1. interstitial O in a heterostructure of amorphous HfO2 between TiN(001) electrodes, 1.7 Å from the outermost atomic plane of the electrode at interface 1, 8.6×10¹³ cm⁻²: DFT (PBEsol) (remark: one site in one model; the defect moves or rebonds away from this site) number of Bader electrons that the electrode gains from the defect -0.86, Bader charge of the O atom -1.22 e
2. H on O's site in a stack of amorphous SiO2 between TaN(001) electrodes with 4.0 more O per nm², 2.6 Å from the terminating plane of the electrode at interface 1, local bonding 1 Si + 1 Ta, density per area 8.0×10¹³ cm⁻²: hybrid DFT (HSE06) (remark: one site in one model) number of Bader electrons that the electrode gains from the defect 0.57, Bader charge of the H atom -0.70 e
3. O vacancy in an a-HfO2 stack contacted on both sides by Ti3AlC(001) electrodes, site in the amorphous HfO2 film with 3 Hf bonds, 7.4 Å from the electrode's outermost plane at interface 2, 7.2×10¹³ cm⁻²: DFT (r2SCAN) (remark: one site in one model) number of Bader electrons that the electrode gains from the defect -0.01, shortest distance across the vacancy, Hf-Hf 3.13 Å
4. interstitial F in the stack W(110)/amorphous SiO2/W(110), with 1.8 additional O/nm², 1.6 Å from the outermost atomic plane of the electrode at interface 1, 8.8×10¹³ cm⁻²: hybrid DFT (HSE06) (remark: one site in one model) number of Bader electrons that the electrode gains from the defect -0.68, Bader charge of the F atom -0.76 e
5. O vacancy in amorphous Ta2O5 stack with TiN(001) electrodes and 5.2 extra O per nm², 1.9 Å from the terminating plane of the electrode at interface 2, local bonding 1 Ta + 1 Ti, density per area 8.6×10¹³ cm⁻²: DFT (PBEsol) (remark: one site in one model; only metastable here) number of Bader electrons that the electrode gains from the defect 0.73
6. interstitial oxygen in a stack of amorphous Al2O3 sandwiched between TaN(001) electrodes with 4.8 more O atoms per nm², 2.0 Å from the outermost atomic plane of the electrode at interface 2, 8.0×10¹³ cm⁻²: hybrid DFT (HSE06) (remark: one site in one model; the defect moves or rebonds away from this site) number of Bader electrons that the electrode gains from the defect -0.80, Bader charge of the O atom -1.20 e
7. F interstitial in a TaC(001)/monoclinic HfO2(001)/TaC(001) stack, 2.3 Å from the outermost atomic plane of the electrode at interface 1, 7.5×10¹³ cm⁻²: LAK (remark: one site in one model) number of Bader electrons that the electrode gains from the defect -0.48, Bader charge of the F atom -0.83 e
8. extra H atom at an interstitial site in an Ru(0001)/a-Al2O3/Ru(0001) sandwich, 1.1 Å from the outermost atomic plane of the electrode at interface 1, 10.5×10¹³ cm⁻²: DFT (PBEsol) (remark: one site in one model) number of Bader electrons that the electrode gains from the defect -0.23, Bader charge of the H atom -0.24 e
9. interstitial N in a stack of orthorhombic Hf0.5Zr0.5O2 between TiN(111) electrodes, 1.4 Å from the electrode's outer plane at interface 1, 6.3×10¹³ per cm²: DFT (PBEsol) (remark: one site in one model) number of Bader electrons that the electrode gains from the defect -0.89, Bader charge of the N atom -1.73 e
10. oxygen vacancy in an O-excess (6.2 nm⁻²) stack of amorphous HfO2 between W(110) electrodes, site in the amorphous HfO2 film with 4 Hf bonds, 5.7 Å from the electrode's outermost plane at interface 1, 8.8×10¹³ cm⁻²: LAK (remark: one site in one model; includes another atom's leaving its site) number of Bader electrons that the electrode gains from the defect 0.84
11. O vacancy in a stack of amorphous HfO2 and amorphous SiO2 between TiN(001) electrodes with 1.7 more O per nm², 2.0 Å from the electrode's outermost atomic layer at interface 2 with the amorphous SiO2, bonded to 1 Si plus 1 Ti, 8.6×10¹³ cm⁻²: DFT (r2SCAN) (remark: one site in one model) number of Bader electrons that the electrode gains from the defect 0.22, shortest distance across the vacancy, Si-Ti 2.87 Å
12. N on O's site in a stack of monoclinic HfO2(001) between TaN(001) electrodes, 2.1 Å from the terminating plane of the electrode at interface 1, local bonding 2 Hf + 1 Ta, density per area 7.5×10¹³ cm⁻²: LAK (remark: one site in one model) number of Bader electrons that the electrode gains from the defect 0.39, Bader charge of the N atom -1.80 e
13. interstitial O in a stack of monoclinic ZrO2(010) between TiN(001) electrodes, 2.1 Å from the electrode's outer plane at interface 2, 9.2×10¹³ per cm²: hybrid DFT (HSE06) (remark: one site in one model; the defect moves or rebonds away from this site) number of Bader electrons that the electrode gains from the defect -0.63, Bader charge of the O atom -1.40 e
14. Y on Hf's site in a stack of amorphous HfO2 between Ru(0001) electrodes, 2.7 Å from the electrode's outer plane at interface 1, at a site bonded to 5 O + 3 Ru, 10.5×10¹³ per cm²: LAK (remark: one site in one model) number of Bader electrons that the electrode gains from the defect -0.34, Bader charge of the Y atom 2.19 e
15. F replacing O in amorphous HfO2 between platinum (111) electrodes, 2.7 Å from the terminating plane of the electrode at interface 1, local bonding 2 Hf + 1 Pt, density per area 9.9×10¹³ cm⁻²: hybrid DFT (HSE06) (remark: one site in one model; run without spin) number of Bader electrons that the electrode gains from the defect 0.45, Bader charge of the F atom -0.81 e
16. Si on Al's site in a stack of amorphous Al2O3 between TiN(001) electrodes with 5.2 more O per nm², 2.2 Å from the electrode's outer plane at interface 1, at a site bonded to 1 N + 5 O, 8.6×10¹³ per cm²: DFT (PBEsol) (remark: one site in one model) number of Bader electrons that the electrode gains from the defect 0.31, Bader charge of the Si atom 3.17 e
17. extra Cl atom at an interstitial site in an Mo(110)/a-Al2O3/Mo(110) sandwich, 2.6 Å from the outermost atomic plane of the electrode at interface 1, 8.9×10¹³ cm⁻²: DFT (PBEsol) (remark: one site in one model) number of Bader electrons that the electrode gains from the defect -0.43, Bader charge of the Cl atom -0.74 e
18. interstitial H in the stack Ru(0001)/amorphous SiO2/Ru(0001), with 1.1 additional O/nm², 6.2 Å from the electrode's outer plane at interface 1, in the amorphous SiO2, 10.5×10¹³ per cm²: DFT (r2SCAN) (remark: one site in one model; the defect moves or rebonds away from this site) number of Bader electrons that the electrode gains from the defect -0.61, Bader charge of the H atom -0.70 e, length of the H atom's shortest bond, to Si 1.46 Å
19. O vacancy in a stack of monoclinic HfO2(010) sandwiched between Mo(110) electrodes, interface #1, 4.0 Å from the electrode's outermost atomic layer, in the monoclinic phase of HfO2, CN = 4 (Hf), 9.4×10¹³/cm²: hybrid DFT (HSE06) (remark: one site in one model) number of Bader electrons that the electrode gains from the defect -0.02, shortest distance across the vacancy, Hf-Hf 3.29 Å
20. N on O's site in a stack of orthorhombic Hf0.5Zr0.5O2 between W(001) electrodes, 1.9 Å from the electrode's outer plane at interface 1, at a site bonded to 2 Hf + 1 W, 7.5×10¹³ per cm²: hybrid DFT (HSE06) (remark: one site in one model) number of Bader electrons that the electrode gains from the defect -0.22, Bader charge of the N atom -1.65 e